Simulation summary

α-AlF3(11-20) surface, reaction Al(NMe2)2* + F* + Ga(NMe2)3(g) → Al(NMe2)3* + GaF(NMe2)2(g) at a top Al atom (originally bonded to 5 F), 1.39 nm² cell by HSE06-D3(BJ)//r²SCAN+rVV10 (remark: not checked against measurements; a state may be metastable) → reaction energy of the ligand's uptake 1.41 eV
(001) facet of SnF4, reaction SnBr3* + F* + SiBr4(g) → SnBr4* + SiFBr3(g) at a top Sn atom (originally bonded to 6 F), 1.65 nm² cell by ωB97M-V//r²SCAN+rVV10 (remark: not checked against measurements; a state may be metastable) → reaction energy of the ligand's uptake -0.54 eV
fivefold site on the (01-12) surface of GaF3, reaction GaH2* + F* + H2(g) → GaH3* + HF(g) at a top Ga atom (originally bonded to 5 F), 2.01 nm² cell by rev-vdW-DF2//r²SCAN+rVV10 (remark: not checked against measurements; a state may be metastable) → reaction energy of the ligand's uptake 1.13 eV
(110) facet of CoF2, reaction Co* + F* + Hhfac(g) → Co(hfac)* + HF(g) at a top Co atom (originally bonded to 5 F), 1.25 nm² cell by rev-vdW-DF2//r²SCAN+rVV10 (remark: not checked against measurements; its electronic state is in doubt) → reaction energy of the ligand's uptake -0.66 eV